We ran r2SCAN+rVV10 on tetragonal VTe (vanadium telluride) (P4/nmm) and found that its barrier to sliding is 6.83 meV/Å² and its barrier to sliding, at the harder gap if there are two is 6.83 meV/Å². We ran r2SCAN+rVV10 on InAlBi2 (I-42d) and found that its formation energy is -0.01 eV per atom. We ran r2SCAN meta-GGA on tetragonal AlAsCrO3Sr2 (P4/nmm) and found that its volume is 15.0 Å³ per atom. When the A15 Cr(210) surface (ISPIN = 1) is calculated with r2SCAN meta-GGA, the work function is 4.45 eV. Experiment gives Cr (Im-3m) a work function of 4.6 eV (average value). When a neutral O vacancy in IrWO6 (P21/c) (O-rich) is calculated with r2SCAN meta-GGA, the formation energy is 1.87 eV. We ran HSE06 hybrid DFT on zinc-blende InAs (F-43m) and found that its complexity factor of the holes in HSE06 is 1.7, its hole mass in HSE06, in the lightest direction is 0.45 mₑ, its hole mass in HSE06, in the heaviest direction is 0.45 mₑ, its least vertical distance from the holes' band to the next, near its edge, in HSE06 is 0.00 eV, its assured complexity factor of the holes in HSE06 is 1.7 and its assured density-of-states mass of the holes in HSE06 is 0.63 mₑ. We ran r2SCAN meta-GGA on the (112) surface of tetragonal Zr4ZnSi (zirconium zinc silicide) (P4/mcc) and found that its work function is 3.49 eV. We ran r2SCAN meta-GGA on a neutral vacancy on the sulfur sublattice (VS) in monoclinic Ag2BeS4Si (Pc) (S-rich) and found that its formation energy is 2.34 eV. When cubic Ga7AlSb8 (gallium aluminum antimonide) (F-43m) is calculated with HSE06 hybrid DFT, the magnetic moment is 0.00 μB per atom. When Sc4In2O9 (P-3c1) is calculated with an optimally tuned hybrid (PBE-based, with a spin-orbit correction), the calculated excess of the least direct gap over the band gap, by the optimally tuned hybrid is 0.00 eV. When tetragonal As2Ni2O8Sr (I41cd) is calculated with r2SCAN+U, the density is 5.27 g/cm³ and the energy above competing phases is -19 meV/atom. When DyClF2 (P21/m) is calculated with optB86b-vdW, the volume is 15.6 Å³ per atom. When hexagonal intermetallic Ru3Ir (P63/mmc) is calculated with r2SCAN meta-GGA, the magnetic moment is 0.00 μB per atom. When trigonal Ba2MgH6 (barium magnesium hydride) (P-3m1) is calculated with HSE06 hybrid DFT, the calculated least direct gap is 3.98 eV, the calculated band gap with spin-orbit coupling is 3.89 eV, the density is 4.02 g/cm³ and the energy above competing phases is -21 meV/atom. When monoclinic Fe7O32P8Tc (Pm) is calculated with r2SCAN+U (remark: the magnetic order is undecided), the largest atomic moment is 3.99 μB, the magnetisation is 0.02 T and the lead of parallel spins over the best other order is -44 meV per magnetic atom. We ran r2SCAN+U+rVV10 on triclinic ScMo2O6 (scandium molybdenum oxide) (P-1) and found that its bulk modulus is 223 GPa. We ran r2SCAN (on a learned potential's structures, which DFT didn't relax again where its forces were small, with any size correction from that potential's own relaxations) on tetragonal TbMn4Si2 (terbium manganese silicide) (P42/mnm) (ion: Mn, by: vacancy, directions: 1) (remark: here with no correction for the supercell's size) and found that its migration barrier for Mn by vacancies along the easiest path is 1.13 eV. When GeV2O6 (P-1) is calculated with r2SCAN+U, the volume is 10.3 Å³ per atom. We ran RPBE on the monoclinic Nb2STe2(10-1) surface (P21/m) (slab: large) and found that its adsorption energy of H by RPBE is 0.53 eV. We ran r2SCAN meta-GGA on the tetragonal intermetallic TiMo7(102) surface (P4/mmm) and found that its surface energy is 3.13 J/m². We ran r2SCAN meta-GGA on Zn8Ta7SbO28 (Cm) and found that its electronic permittivity by r2SCAN is 3.80. We ran r2SCAN+rVV10 on Ac2InTe (R-3m) and found that its volume is 38.6 Å³ per atom. When orthorhombic La2O5Ti is calculated with r2SCAN meta-GGA, the electronic permittivity is 4.24, the lowest optical vibration at Γ is 47 cm⁻¹ and the highest vibration at Γ, with the longitudinal shift is 849 cm⁻¹. When orthorhombic Sc2ZnN (scandium zinc nitride) (Cmcm) (compare: mixture) is calculated with GGA-PBEsol, the volume in PBEsol is 14.69 Å³ per atom and the formation energy in PBEsol is -1.209 eV per atom.